Pt3W on amorphous HfO2; DFT (r2SCAN) (remark: a learned potential made the glass); work function of the parted electrode 4.97 eV; unrelaxed work of separation 1.85 J/m²
Mg₃Be gate on a-Al₂O₃; DFT (r2SCAN) (remark: a learned potential made the glass); work function of the parted electrode 3.57 eV
HfPt gate on a-ZrO₂; DFT (r2SCAN) (remark: a learned potential made the glass); work function of the parted electrode 3.72 eV; unrelaxed work of separation 4.07 J/m²
V3Bi on amorphous ZrO2; DFT (r2SCAN) (remark: a learned potential made the glass); work function of the parted electrode 4.07 eV; unrelaxed work of separation 0.690 J/m²
Ir₃Zr gate on a-Al₂O₃; DFT (r2SCAN) (remark: a learned potential made the glass); work function of the parted electrode 3.94 eV; unrelaxed work of separation 2.35 J/m²
PtRu on amorphous HfO2; DFT (r2SCAN) (remark: a learned potential made the glass); work function of the parted electrode 4.99 eV; unrelaxed work of separation 1.78 J/m²
Ir₃Rh gate on a-HfO₂; DFT (r2SCAN) (remark: a learned potential made the glass); work function of the parted electrode 4.89 eV; unrelaxed work of separation 1.80 J/m²
scandium trialuminide gate on a-HfO₂; DFT (r2SCAN) (remark: a learned potential made the glass); work function of the parted electrode 3.40 eV; unrelaxed work of separation 2.38 J/m²
Zr3Sc on amorphous ZrO2; DFT (r2SCAN) (remark: a learned potential made the glass); work function of the parted electrode 3.32 eV; unrelaxed work of separation 4.30 J/m²
LaZn on amorphous Al2O3; DFT (r2SCAN) (remark: a learned potential made the glass); work function of the parted electrode 2.62 eV; unrelaxed work of separation 2.85 J/m²
La3Sb on amorphous ZrO2; DFT (r2SCAN) (remark: a learned potential made the glass); work function of the parted electrode 2.68 eV
Sb₃Y gate on a-HfO₂; DFT (r2SCAN) (remark: a learned potential made the glass); work function of the parted electrode 3.54 eV; unrelaxed work of separation 1.33 J/m²
Nb3Ti on amorphous HfO2; DFT (r2SCAN) (remark: a learned potential made the glass); work function of the parted electrode 3.84 eV; unrelaxed work of separation 3.41 J/m²
bismuth gate on a-Al₂O₃; DFT (r2SCAN) (remark: a learned potential made the glass); work function of the parted electrode 4.00 eV; unrelaxed work of separation 0.157 J/m²
Ta₃Sc gate on a-ZrO₂; DFT (r2SCAN) (remark: a learned potential made the glass); work function of the parted electrode 3.33 eV; unrelaxed work of separation 4.28 J/m²
NiPt gate on a-Al₂O₃; DFT (r2SCAN) (remark: a learned potential made the glass); work function of the parted electrode 4.75 eV; unrelaxed work of separation 1.58 J/m²
BaTa gate on a-ZrO₂; DFT (r2SCAN) (remark: a learned potential made the glass); work function of the parted electrode 2.41 eV; unrelaxed work of separation 2.75 J/m²
Ti3La on amorphous HfO2; DFT (r2SCAN) (remark: a learned potential made the glass); work function of the parted electrode 2.83 eV; unrelaxed work of separation 3.09 J/m²
Hf₃Ti gate on a-HfO₂; DFT (r2SCAN) (remark: a learned potential made the glass); work function of the parted electrode 3.53 eV; unrelaxed work of separation 4.14 J/m²
Ru₃Hf gate on a-Al₂O₃; DFT (r2SCAN) (remark: a learned potential made the glass); work function of the parted electrode 4.00 eV; unrelaxed work of separation 2.41 J/m²
Hf on amorphous HfSiO4; DFT (r2SCAN) (remark: a learned potential made the glass); work function of the parted electrode 3.42 eV; unrelaxed work of separation 2.79 J/m²
Ta₃V gate on a-HfO₂; DFT (r2SCAN) (remark: a learned potential made the glass); work function of the parted electrode 3.92 eV; unrelaxed work of separation 3.47 J/m²
W3Ru on amorphous ZrO2; DFT (r2SCAN) (remark: a learned potential made the glass); work function of the parted electrode 4.33 eV; unrelaxed work of separation 2.92 J/m²
NiOs gate on a-Al₂O₃; DFT (r2SCAN) (remark: a learned potential made the glass); work function of the parted electrode 4.59 eV; unrelaxed work of separation 1.63 J/m²
Pt₃Cd gate on a-Al₂O₃; DFT (r2SCAN) (remark: a learned potential made the glass); work function of the parted electrode 4.45 eV; unrelaxed work of separation 1.25 J/m²
Ga₃Cr gate on a-HfSiO₄; DFT (r2SCAN) (remark: a learned potential made the glass); work function of the parted electrode 4.31 eV; unrelaxed work of separation 0.455 J/m²
Tc₃Zr gate on a-Al₂O₃; DFT (r2SCAN) (remark: a learned potential made the glass); work function of the parted electrode 3.86 eV; unrelaxed work of separation 2.58 J/m²
rhodium gate on a-HfO₂; DFT (r2SCAN) (remark: a learned potential made the glass); work function of the parted electrode 4.76 eV; unrelaxed work of separation 1.80 J/m²
NiSi₃ gate on a-Al₂O₃; DFT (r2SCAN) (remark: a learned potential made the glass); work function of the parted electrode 4.72 eV; unrelaxed work of separation 1.56 J/m²
CoGa gate on a-ZrO₂; DFT (r2SCAN) (remark: a learned potential made the glass); work function of the parted electrode 4.30 eV; unrelaxed work of separation 1.00 J/m²
Ba3Sr on amorphous HfO2; DFT (r2SCAN) (remark: a learned potential made the glass); work function of the parted electrode 2.40 eV
Mo₃Ru gate on a-Al₂O₃; DFT (r2SCAN) (remark: a learned potential made the glass); work function of the parted electrode 4.02 eV; unrelaxed work of separation 2.37 J/m²